Calculated properties

BiRbB2O6 in Ama2, #40 by r²SCAN, of the electrons alone, at long wavelengths → optical refractive index 1.873, birefringence Δn 0.123
PdLaH3 in Pm-3m, #221 by r2SCAN meta-GGA → mean atomic volume 11 Å³/atom